Simulation summary

Calculations on electron transport in monoclinic ZnSnSbAs [Cc, no. 9] with r2SCAN with spin–orbit coupling (remark: The undoped crystal's own electrons and holes change the coefficient by 10 μV/K or more up to 10¹⁸ per cm³ at 600 K and up to 10¹⁹ at 900 K, and the second set's often at heavier doping and lower temperature too. Those values hang on the gap, and on giving electrons and holes the same relaxation time. r2SCAN usually makes a gap too narrow. HSE06 gives these bands a gap of 0.45 eV) yield a Seebeck coefficient at 900 K (doping 1e+18 per cm³) of -134 μV/K, a Seebeck coefficient at 900 K (doping 1e+19 per cm³) of -217 μV/K and a Seebeck coefficient at 900 K (doping 1e+20 per cm³) of -176 μV/K.
With HSE06 with spin–orbit coupling, we obtain for p-type carriers in gamma-Y2Si2O7 a Seebeck coefficient at 900 K (doping 1e+18 per cm³) of 826 μV/K, a Seebeck coefficient at 900 K (doping 1e+19 per cm³) of 628 μV/K, a Seebeck coefficient at 900 K (doping 1e+20 per cm³) of 430 μV/K and a Seebeck coefficient at 900 K (doping 1e+21 per cm³) of 236 μV/K.
Calculations on p-type carriers in rhombohedral CdIn4Sb4Se [R3m, no. 160] with HSE06 with spin–orbit coupling yield a Seebeck coefficient at 900 K (doping 1e+18 per cm³) of -62 μV/K, a Seebeck coefficient at 900 K (doping 1e+19 per cm³) of 129 μV/K and a Seebeck coefficient at 900 K (doping 1e+20 per cm³) of 128 μV/K.
With HSE06 with spin–orbit coupling, we obtain for p-type carriers in orthorhombic Hg(NH2)Cl [Pmma, no. 51] a Seebeck coefficient at 900 K (doping 1e+18 per cm³) of 746 μV/K, a Seebeck coefficient at 900 K (doping 1e+19 per cm³) of 547 μV/K, a Seebeck coefficient at 900 K (doping 1e+20 per cm³) of 350 μV/K and a Seebeck coefficient at 900 K (doping 1e+21 per cm³) of 166 μV/K.
With HSE06 with spin–orbit coupling, we obtain for electrons in zinc-blende InP [F-43m] a Seebeck coefficient at 900 K (doping 1e+18 per cm³) of -338 μV/K and a Seebeck coefficient at 900 K (doping 1e+19 per cm³) of -161 μV/K.
Calculations on p-type carriers in monoclinic CaScAlSiO6 [C2, no. 5] with HSE06 with spin–orbit coupling (remark: The holes are so heavy that they may hop rather than move in bands, which the calculation assumes) yield a Seebeck coefficient at 900 K (doping 1e+18 per cm³) of 812 μV/K, a Seebeck coefficient at 900 K (doping 1e+19 per cm³) of 614 μV/K, a Seebeck coefficient at 900 K (doping 1e+20 per cm³) of 415 μV/K and a Seebeck coefficient at 900 K (doping 1e+21 per cm³) of 214 μV/K.
With r2SCAN with spin–orbit coupling, we obtain for p-type carriers in monoclinic AsTeSe [C2/m, no. 12] (remark: The undoped crystal's own electrons and holes change the coefficient by 10 μV/K or more up to 10¹⁹ per cm³ at 600 K and up to 10¹⁹ at 900 K, and the second set's often at heavier doping and lower temperature too. Those values hang on the gap, and on giving electrons and holes the same relaxation time. r2SCAN usually makes a gap too narrow. HSE06 gives these bands a gap of 0.43 eV) a Seebeck coefficient at 900 K (doping 1e+18 per cm³) of 87 μV/K, a Seebeck coefficient at 900 K (doping 1e+19 per cm³) of 164 μV/K, a Seebeck coefficient at 900 K (doping 1e+20 per cm³) of 228 μV/K and a Seebeck coefficient at 900 K (doping 1e+21 per cm³) of 83 μV/K.
With r2SCAN with spin–orbit coupling, we obtain for p-type carriers in α-GeS a Seebeck coefficient at 900 K (doping 1e+18 per cm³) of 701 μV/K, a Seebeck coefficient at 900 K (doping 1e+19 per cm³) of 513 μV/K, a Seebeck coefficient at 900 K (doping 1e+20 per cm³) of 320 μV/K and a Seebeck coefficient at 900 K (doping 1e+21 per cm³) of 157 μV/K.
With HSE06 with spin–orbit coupling, we obtain for holes in CdZn4Te5 [P3m1] a Seebeck coefficient at 900 K (doping 1e+18 per cm³) of 500 μV/K, a Seebeck coefficient at 900 K (doping 1e+19 per cm³) of 307 μV/K and a Seebeck coefficient at 900 K (doping 1e+20 per cm³) of 156 μV/K.
Calculations on p-type carriers in monoclinic Ba2CaP2 [P2_1/c, no. 14] with r2SCAN with spin–orbit coupling yield a Seebeck coefficient at 900 K (doping 1e+18 per cm³) of 775 μV/K, a Seebeck coefficient at 900 K (doping 1e+19 per cm³) of 577 μV/K, a Seebeck coefficient at 900 K (doping 1e+20 per cm³) of 379 μV/K and a Seebeck coefficient at 900 K (doping 1e+21 per cm³) of 181 μV/K.
With HSE06 with spin–orbit coupling, we obtain for p-type carriers in tetragonal Sr2Bi [I4/mmm, no. 139] a Seebeck coefficient at 900 K (doping 1e+18 per cm³) of -26 μV/K, a Seebeck coefficient at 900 K (doping 1e+19 per cm³) of -25 μV/K, a Seebeck coefficient at 900 K (doping 1e+20 per cm³) of -13 μV/K and a Seebeck coefficient at 900 K (doping 1e+21 per cm³) of 49 μV/K.
With HSE06 with spin–orbit coupling, we obtain for electrons in Li4Ba3Sb4 [Immm] a Seebeck coefficient at 900 K (doping 1e+18 per cm³) of -8 μV/K, a Seebeck coefficient at 900 K (doping 1e+19 per cm³) of -18 μV/K and a Seebeck coefficient at 900 K (doping 1e+20 per cm³) of -85 μV/K.
With HSE06 with spin–orbit coupling, we obtain for holes in Cd4BeSe5 [I-4] a Seebeck coefficient at 900 K (doping 1e+18 per cm³) of 675 μV/K, a Seebeck coefficient at 900 K (doping 1e+19 per cm³) of 477 μV/K, a Seebeck coefficient at 900 K (doping 1e+20 per cm³) of 284 μV/K and a Seebeck coefficient at 900 K (doping 1e+21 per cm³) of 121 μV/K.
With HSE06 with spin–orbit coupling, we obtain for electrons in In3AsSe3 [Pmn21] a Seebeck coefficient at 900 K (doping 1e+18 per cm³) of -374 μV/K, a Seebeck coefficient at 900 K (doping 1e+19 per cm³) of -190 μV/K and a Seebeck coefficient at 900 K (doping 1e+20 per cm³) of -63 μV/K.
With HSE06 with spin–orbit coupling, we obtain for p-type carriers in orthorhombic Li5ReN4 [Pmmn, no. 59] a Seebeck coefficient at 900 K (doping 1e+18 per cm³) of 819 μV/K, a Seebeck coefficient at 900 K (doping 1e+19 per cm³) of 621 μV/K, a Seebeck coefficient at 900 K (doping 1e+20 per cm³) of 423 μV/K and a Seebeck coefficient at 900 K (doping 1e+21 per cm³) of 227 μV/K.
Calculations on electron transport in monoclinic YTa3O9 [P2_1/m, no. 11] with r2SCAN with spin–orbit coupling yield a Seebeck coefficient at 900 K (doping 1e+18 per cm³) of -734 μV/K, a Seebeck coefficient at 900 K (doping 1e+19 per cm³) of -536 μV/K, a Seebeck coefficient at 900 K (doping 1e+20 per cm³) of -339 μV/K and a Seebeck coefficient at 900 K (doping 1e+21 per cm³) of -153 μV/K.